Relaxed structures from a DFT study of interstitial C near the interface of SiO2 on the polar faces of 4H-SiC (model 3)

They can include metastable forms and reference structures, such as a clean host or a free molecule. Learned potentials proposed many of the starting structures, and made any amorphous part.

A periodic cell (C183H16O124Si238), relaxed in HSE06:
561
Lattice="10.6704 11.089 0 -11.524 11.089 0 -0.2774 0.1456 26.3739" pbc="T T T"
C 4.111 4.493 0.616
C 3.271 7.481 0.593
C 3.689 15.586 0.611
C 2.843 18.578 0.595
C -0.973 3.014 0.745
C -5.594 9.649 0.686
C 5.504 9.644 0.69
C -3.494 11.88 0.676
C 7.6 11.878 0.687
C -6.501 12.616 0.711
C 4.599 12.616 0.711
C -1.398 14.104 0.736
C -4.397 14.854 0.686
C 6.704 14.855 0.688
C 0.033 0.056 0.761
C 1.951 2.184 0.76
C 1.148 5.221 0.758
C -1.806 5.968 0.805
C -4.79 6.712 0.77
C 6.306 6.709 0.771
C 0.33 8.172 0.8
C -2.589 8.98 0.823
C 8.508 8.98 0.822
C -8.691 10.414 0.842
C 2.409 10.412 0.839
C -0.392 11.144 0.754
C 1.527 13.273 0.754
C 0.724 16.312 0.753
C -2.232 17.06 0.796
C -0.097 19.264 0.801
Si -7.817 13.84 1.248
Si 3.283 13.842 1.244
Si -2.254 4.244 1.334
Si 2.859 5.739 1.274
Si -6.091 7.944 1.307
Si 5.006 7.94 1.31
Si -6.916 10.887 1.29
Si 4.184 10.885 1.29
Si -1.755 12.355 1.28
Si 9.34 12.354 1.289
Si -4.792 13.117 1.315
Si 6.306 13.118 1.321
Si 0.297 14.589 1.344
Si -2.681 15.334 1.324
Si -5.684 16.071 1.311
Si 5.416 16.072 1.311
Si 2.435 16.832 1.272
Si 0.72 3.498 1.351
Si -0.11 6.456 1.379
Si -3.073 7.205 1.357
Si 2.026 8.658 1.377
Si -0.872 9.446 1.413
Si -3.925 10.185 1.371
Si 7.171 10.182 1.376
Si -0.536 17.547 1.374
Si -3.501 18.295 1.354
Si 1.598 19.75 1.381
Si -1.3 20.536 1.416
Si -9.904 11.635 1.632
Si 1.196 11.635 1.627
C 0.741 3.499 3.241
C -2.248 4.237 3.227
C 2.88 5.731 3.184
C -3.085 7.216 3.239
C -6.092 7.942 3.203
C 5.005 7.941 3.204
C -3.935 10.164 3.242
C 7.163 10.163 3.247
C -6.934 10.888 3.202
C 4.166 10.889 3.204
C -1.797 12.366 3.201
C 9.298 12.366 3.21
C -4.801 13.112 3.201
C 6.297 13.112 3.208
C -7.808 13.851 3.172
C 3.293 13.852 3.17
C 0.318 14.589 3.234
C -2.674 15.328 3.217
C -5.671 16.07 3.199
C 5.428 16.07 3.201
C 2.456 16.821 3.182
C -3.512 18.306 3.237
C -0.102 6.46 3.261
C 2.038 8.666 3.263
C -0.923 9.426 3.288
C -0.527 17.55 3.256
C 1.61 19.756 3.266
C -1.351 20.516 3.291
C -9.914 11.633 3.421
C 1.186 11.634 3.416
Si 2.453 4.002 3.834
Si -3.526 5.476 3.844
Si 4.578 6.216 3.834
Si -5.227 11.388 3.845
Si -3.088 13.6 3.834
Si 8.008 13.599 3.845
Si -6.093 14.346 3.82
Si 5.006 14.346 3.825
Si 2.03 15.092 3.831
Si -3.953 16.565 3.837
Si 4.154 17.305 3.836
Si 0.306 1.794 3.915
Si -0.538 4.737 3.869
Si 1.606 6.945 3.875
Si -1.375 7.697 3.883
Si -4.378 8.433 3.851
Si 6.719 8.433 3.852
Si -7.357 9.17 3.864
Si 3.739 9.17 3.864
Si 0.766 9.887 3.944
Si -2.221 10.654 3.87
Si 8.876 10.654 3.879
Si 5.871 11.388 3.853
Si -8.184 12.138 3.889
Si 2.916 12.14 3.889
Si -0.118 12.884 3.906
Si -0.963 15.827 3.86
Si 1.182 18.033 3.873
Si -1.802 18.786 3.881
Si 0.338 20.975 3.949
C 2.457 4.001 5.737
C -3.522 5.475 5.74
C 4.582 6.218 5.729
C -4.378 8.428 5.743
C 6.719 8.429 5.743
C -5.227 11.386 5.735
C 5.873 11.385 5.746
C -3.09 13.603 5.73
C 8.007 13.601 5.743
C -6.086 14.347 5.717
C 5.015 14.346 5.724
C 2.036 15.091 5.734
C -3.95 16.565 5.731
C 4.16 17.305 5.733
C 0.317 1.789 5.793
C -0.53 4.74 5.762
C 1.607 6.952 5.766
C -1.381 7.696 5.772
C -7.358 9.173 5.757
C 3.737 9.175 5.757
C 0.762 9.902 5.814
C -2.23 10.65 5.759
C 8.867 10.649 5.77
C -8.197 12.135 5.773
C 2.903 12.138 5.774
C -0.107 12.879 5.783
C -0.954 15.83 5.751
C 1.185 18.039 5.765
C -1.806 18.785 5.769
C 0.333 20.99 5.82
Si -4.804 13.113 6.342
Si -2.662 15.334 6.35
Si -5.662 16.074 6.345
Si 0.753 3.514 6.392
Si -2.238 4.243 6.365
Si 2.884 5.722 6.375
Si -0.099 6.466 6.391
Si -3.092 7.2 6.371
Si -6.083 7.936 6.371
Si 5.011 7.937 6.37
Si 2.04 8.67 6.408
Si -0.952 9.418 6.403
Si 7.155 10.149 6.372
Si -3.944 10.152 6.36
Si -6.927 10.895 6.38
Si 4.171 10.895 6.384
Si -9.914 11.643 6.404
Si 1.184 11.643 6.399
Si -1.812 12.376 6.375
Si 9.284 12.376 6.391
Si 6.295 13.113 6.357
Si -7.786 13.864 6.368
Si 3.315 13.866 6.374
Si 0.33 14.605 6.38
Si 5.439 16.071 6.355
Si 2.462 16.809 6.378
Si -0.522 17.554 6.385
Si -3.518 18.289 6.363
Si 1.615 19.758 6.409
Si -1.381 20.504 6.411
C -2.231 4.246 8.247
C -3.943 10.147 8.241
C -1.808 12.373 8.247
C -4.806 13.112 8.222
C 6.294 13.11 8.242
C -7.793 13.863 8.247
C -2.653 15.339 8.229
C -5.664 16.076 8.229
C 5.439 16.07 8.242
C -3.51 18.291 8.244
C 0.756 3.514 8.282
C 2.88 5.725 8.264
C -0.093 6.475 8.281
C -3.084 7.203 8.257
C -6.085 7.931 8.259
C 5.008 7.933 8.256
C 2.034 8.675 8.295
C -0.947 9.424 8.287
C 7.157 10.14 8.257
C -6.934 10.892 8.259
C 4.162 10.892 8.265
C -9.917 11.644 8.295
C 1.18 11.644 8.289
C 9.289 12.372 8.268
C 3.31 13.865 8.258
C 0.335 14.605 8.266
C 2.462 16.811 8.269
C -0.514 17.564 8.273
C 1.611 19.763 8.295
C -1.377 20.507 8.297
Si -3.516 11.877 8.845
Si -4.369 14.845 8.823
Si 2.039 2.284 8.918
Si -0.958 3.009 8.891
Si -3.941 3.753 8.856
Si 4.15 4.49 8.883
Si 1.179 5.24 8.913
Si -1.798 5.972 8.887
Si -4.792 6.705 8.872
Si 6.308 6.713 8.859
Si 3.305 7.438 8.919
Si 0.328 8.197 8.939
Si -2.651 8.93 8.892
Si -5.651 9.658 8.874
Si 5.444 9.655 8.88
Si -8.638 10.402 8.912
Si 2.457 10.401 8.912
Si 10.566 11.144 8.924
Si -0.534 11.151 8.916
Si 7.58 11.87 8.865
Si -6.522 12.627 8.863
Si 4.579 12.624 8.876
Si 1.612 13.373 8.908
Si -1.377 14.095 8.862
Si 3.736 15.581 8.901
Si 0.757 16.329 8.907
Si -2.222 17.069 8.871
Si 2.881 18.527 8.92
Si -0.094 19.284 8.94
Si -3.078 20.002 8.912
C -3.937 3.748 10.729
C -3.522 11.871 10.713
C 7.576 11.854 10.736
C -6.532 12.626 10.744
C -1.376 14.087 10.737
C -4.363 14.85 10.683
C -5.206 17.805 10.734
C -0.963 3.003 10.78
C 4.142 4.491 10.774
C 1.173 5.244 10.809
C -1.784 5.975 10.775
C -4.782 6.705 10.751
C 3.295 7.432 10.827
C -2.636 8.937 10.782
C 5.442 9.646 10.762
C -5.652 9.651 10.756
C -8.639 10.406 10.804
C 2.452 10.404 10.805
C -11.631 11.149 10.827
C -0.54 11.164 10.822
C 4.567 12.619 10.76
C -9.482 13.38 10.824
C 1.612 13.379 10.809
C 3.735 15.582 10.805
C 0.755 16.332 10.804
C -2.201 17.074 10.753
C 2.873 18.523 10.825
C -3.064 19.99 10.82
C 0.333 8.212 10.857
C -0.085 19.298 10.857
Si -4.804 13.119 11.262
Si 6.294 13.099 11.301
Si -2.644 15.34 11.293
Si -5.652 16.077 11.289
Si 0.737 3.521 11.412
Si -2.237 4.249 11.372
Si -5.206 4.979 11.366
Si -3.066 7.206 11.368
Si -6.074 7.92 11.379
Si 5.021 7.916 11.381
Si 7.157 10.129 11.372
Si -3.94 10.154 11.357
Si -6.923 10.894 11.379
Si 4.169 10.883 11.386
Si -9.914 11.648 11.429
Si 1.177 11.651 11.423
Si -1.859 12.391 11.407
Si 9.249 12.37 11.409
Si 3.319 13.863 11.447
Si 0.309 14.609 11.396
Si -3.498 18.246 11.421
Si 2.868 5.703 11.472
Si -0.089 6.481 11.459
Si -9.044 8.698 11.486
Si 2.046 8.695 11.49
Si -0.948 9.452 11.491
Si -7.764 13.87 11.462
Si 2.448 16.795 11.474
Si -0.509 17.568 11.454
Si -1.37 20.523 11.501
C -4.809 13.101 13.068
C 6.29 13.079 13.125
C -2.616 15.352 13.112
C -5.669 16.082 13.101
C -2.238 4.266 13.244
C -5.196 4.975 13.228
C -3.05 7.218 13.223
C -6.066 7.887 13.247
C -3.954 10.143 13.228
C 7.149 10.095 13.236
C 0.705 3.527 13.288
C 5.026 7.877 13.251
C -6.901 10.891 13.26
C 4.185 10.872 13.266
C -9.91 11.681 13.311
C 1.175 11.684 13.303
C -1.914 12.407 13.329
C 9.21 12.366 13.318
C 0.276 14.617 13.274
C -3.492 18.194 13.342
C 2.858 5.68 13.431
C -0.07 6.497 13.371
C -9.009 8.727 13.42
C 2.077 8.721 13.429
C -7.728 13.876 13.441
C 3.332 13.864 13.402
C 2.442 16.771 13.427
C -0.483 17.581 13.371
C -0.936 9.487 13.45
C -1.36 20.545 13.458
Si -5.197 11.442 13.748
Si 0.253 1.796 13.826
Si 4.629 6.136 13.848
Si 6.741 8.343 13.82
Si -4.352 8.395 13.79
Si 5.896 11.383 13.776
Si -0.19 12.895 13.821
Si -3.243 13.756 13.833
Si -0.576 4.774 13.915
Si -3.503 5.511 13.871
Si -8.158 12.117 13.908
Si 2.923 12.104 13.896
Si 7.928 13.656 13.853
Si 5.109 14.343 13.872
Si -5.874 14.4 13.868
Si -1.014 15.858 13.875
Si -3.989 16.359 13.856
Si 4.204 17.242 13.883
Si 2.388 3.916 14.036
Si 1.638 6.997 14.037
Si -1.388 7.719 13.961
Si 3.855 9.15 13.964
Si -7.233 9.169 13.95
Si 8.784 10.64 13.977
Si -2.317 10.683 13.97
Si 1.948 15.011 14.018
Si 1.228 18.092 14.031
Si -1.807 18.772 13.996
Si -10.284 9.996 14.055
Si 0.807 10.004 14.053
C -4.36 14.827 15.078
H -3.474 5.631 15.335
O 0.083 1.871 15.434
H -1.474 7.661 15.439
O 6.708 8.227 15.441
O -4.37 8.272 15.413
O 5.99 11.44 15.397
O -5.064 11.663 15.362
O -0.338 12.966 15.431
O -0.797 4.867 15.542
O 4.852 5.907 15.454
O -8.1 11.927 15.529
O 2.988 11.941 15.518
C 7.18 14.047 15.507
C 5.976 14.298 15.509
O -1.315 15.934 15.506
O 4.365 17.075 15.492
H -1.829 18.747 15.478
O -6.847 9.149 15.576
O 4.227 9.096 15.595
O 8.475 10.644 15.609
O -2.629 10.702 15.602
O 1.621 14.73 15.648
O 2.049 3.625 15.663
O 1.73 7.173 15.68
O -10.081 10.246 15.698
O 1.014 10.258 15.697
O 1.349 18.289 15.668
H -4.356 14.82 16.162
Si -3.976 11.118 16.423
Si 1.004 2.645 16.507
Si -5.515 8.747 16.455
Si 5.56 8.696 16.481
Si 7.125 11.006 16.458
Si 0.584 13.746 16.496
Si -9.126 11.256 16.583
Si 1.97 11.269 16.58
Si -0.562 4.883 17.134
Si 4.713 6.005 17.05
Si -6.384 6.074 17.089
Si -1.005 15.984 17.091
Si 1.865 6.748 17.238
O -4.769 9.954 17.239
Si 1.436 17.866 17.228
O 6.34 9.852 17.305
O -9.827 12.532 17.315
O 1.274 12.549 17.314
O -3.614 12.299 17.444
O 0.002 3.414 17.514
O 3.18 5.865 17.471
O 5.234 7.477 17.486
O -5.842 7.553 17.489
O 7.508 12.161 17.494
O -0.423 14.527 17.489
O 0.173 16.964 17.491
O 2.757 17.012 17.53
O 0.618 5.847 17.577
O -8.382 10.538 17.808
O 2.719 10.551 17.803
O -6.025 15.896 17.77
O 5.079 15.975 17.81
O -1.756 5.501 18.039
O -2.186 16.589 18.024
O 1.843 7.859 18.413
O 1.375 18.968 18.407
Si -3.911 12.742 18.946
Si 7.176 12.71 18.95
O 6.605 14.218 18.951
O -4.47 14.255 19.015
Si -5.787 15.174 19.193
Si 5.324 15.171 19.183
O -0.571 7.661 19.428
Si -8.511 10.531 19.422
Si 2.587 10.545 19.417
Si -1.898 17.368 19.445
O -1.014 18.742 19.436
Si -1.458 6.287 19.452
O -7.038 14.252 19.638
O 4.057 14.264 19.626
Si 0.928 8.226 19.714
O -4.987 11.76 19.667
O 6.098 11.751 19.7
Si 0.482 19.32 19.722
O -9.934 9.839 19.845
O 1.168 9.837 19.828
O -2.515 12.652 19.76
O 8.562 12.68 19.788
O -7.26 9.611 19.91
O 3.834 9.629 19.918
O -2.905 6.712 20.01
O -3.35 17.789 19.986
O -8.449 12.025 20.06
O 2.642 12.039 20.055
O -5.044 5.174 20.334
O -5.533 16.317 20.302
O -0.68 5.196 20.378
O -1.126 16.277 20.375
O -5.236 7.828 20.514
O 5.878 7.879 20.5
Si -4.305 6.535 20.783
Si -7.664 13.26 20.765
Si 3.428 13.278 20.754
Si -4.751 17.652 20.763
Si -6.316 8.921 21.027
Si 4.778 8.94 21.035
O 1.377 7.634 21.166
O 0.939 18.72 21.168
Si -5.232 11.674 21.277
Si 5.849 11.689 21.307
Si -2.451 12.737 21.365
Si 8.618 12.78 21.39
O -5.49 10.141 21.721
O -6.485 12.608 21.665
O 4.595 12.632 21.674
O 2.504 14.154 21.743
O -1.684 3.19 21.814
Si -0.737 4.49 21.826
O 5.577 10.16 21.76
O -8.579 14.134 21.762
O -2.058 14.225 21.793
Si -1.166 15.56 21.82
O -7.286 8.147 22.049
O 3.823 8.124 22.04
O -1.399 11.696 21.998
O 9.691 11.76 22.023
O -3.908 12.31 21.956
O 7.171 12.329 21.987
O 2.788 5.695 22.094
O 2.372 16.802 22.099
Si 2.479 7.274 22.295
O -4.411 17.471 22.338
Si 2.045 18.377 22.3
O 0.703 4.119 22.427
O -3.966 6.364 22.361
O 0.279 15.244 22.436
Si 2.3 4.246 22.622
Si 1.879 15.353 22.619
O -1.435 5.542 22.813
O -1.913 16.569 22.811
O -2.32 9.6 23.28
O 8.748 9.652 23.281
Si -2.836 5.975 23.437
Si -3.29 17.082 23.423
Si -1.59 11.035 23.451
Si 9.497 11.076 23.464
O 2.036 7.591 23.86
O 1.597 18.697 23.863
O -11.228 11.047 24.132
O -0.123 11.041 24.125
O 2.695 4.187 24.208
O 2.288 15.281 24.201
O -2.456 7.253 24.327
O -2.84 18.371 24.266
Si -3.03 8.727 24.44
Si -3.449 19.828 24.432
O -3.325 4.884 24.494
O -4.637 8.648 24.535
O -2.509 11.885 24.461
O 8.595 11.928 24.488
O -3.836 16.057 24.516
O 6.472 8.613 24.551
O -6.275 15.161 24.635
O 4.852 15.232 24.623
O -7.131 9.114 24.7
O 3.979 9.09 24.698
O -5.158 11.128 24.688
O 5.965 11.09 24.687
O -4.332 13.541 24.671
O 6.684 13.506 24.686
O 4.083 6.383 24.772
O 3.646 17.497 24.772
Si 3.904 4.803 25.119
Si -7.927 7.737 25.057
Si 3.18 7.715 25.055
Si 3.486 15.915 25.115
Si -5.713 9.689 25.206
Si 5.396 9.662 25.211
Si -3.932 12.087 25.196
Si 7.158 12.078 25.21
Si -4.782 14.967 25.209
Si 6.326 14.962 25.208
Si -10.706 11.49 25.582
Si 0.396 11.487 25.576
O 1.36 1.97 25.736
O 0.938 13.057 25.729
O -2.542 9.407 25.814
O 8.56 9.407 25.813
O -9.359 10.558 25.809
O 1.744 10.556 25.805
H -1.216 3.183 26.021
H 0.815 5.357 26.034
H -5.048 6.859 26.049
H -6.775 12.745 25.986
H 4.331 12.744 25.987
H -1.639 14.273 26.013
H 0.393 16.451 26.029
H -2.053 6.131 26.09
H 6.048 6.855 26.051
H 0.05 8.326 26.078
H -2.479 17.227 26.08
H -0.376 19.423 26.078
